Computed values

When Zn at the Σ7(321)[1̄11] symmetric tilt GB in fcc Ir (substitutional solute on the Ir site, 1.21 atoms nm⁻²) is calculated with r2SCAN, the nearest-neighbor Zn-Ir distance (shortest) is 2.51 angstrom, the Bader charge of the Zn solute is 0.65 e and the grain boundary expansion relative to the clean boundary, measured along the boundary normal is 0.00 angstrom.